DFT results

r2SCAN run on GaIn2Ir2 (Ibam) finished: electron occupation of the 5d subshell per iridium atom = 8.1, occupied Ir 5d band centre relative to EF = -2.64 eV, electron occupation of the 5s subshell per indium atom = 1.1, occupied In 5s band centre relative to EF = -6.05 eV, electron occupation of the 5p subshell per indium atom = 2.0, occupied In 5p band centre relative to EF = -3.83 eV
r2SCAN+rVV10 run on Y3As2Te (P-3m1) finished: CIE L* = 59, redness (a*) = 2, CIELAB b* = -8, chroma C* = 9
r2SCAN+rVV10 run on GeNb4Te4 (Pbam) finished: mean Bader charge on germanium atoms = -1.09 e, mean Bader charge on niobium atoms = 0.99 e, mean Bader charge on tellurium atoms = -0.72 e
r2SCAN run on BO4SrY (Pnma) finished: mean Bader charge on strontium atoms = 1.63 e, mean Bader charge on yttrium atoms = 2.24 e, mean Bader charge on boron atoms = 2.40 e, mean Bader charge on oxygen atoms = -1.57 e
r2SCAN run on Au3Ba2Ga (Fmmm) finished: DOS at EF with SOC = 0.63 per eV per atom
HSE06 run on GaMo3S6 (Imm2) finished: computed Eg (with SOC) = 1.67 eV
r2SCAN run on Cu2RhZn3 (Cmmm) finished: ħω_p (intraband, unscreened) = 5.82 eV, lowest principal unscreened plasma frequency = 5.38 eV, lowest plasmon energy = 12.67 eV, localized surface plasmon resonance quality factor −ε1/ε2 at 633 nm = 0.92, solar absorptance at zero transmittance = 30 %, luminous transmittance of a 10 nm thick film = 33 %
r2SCAN run on PdPt3Ga4 (R3) finished: ρλ along the worst axis = 27.7 ×10⁻¹⁶ Ω m²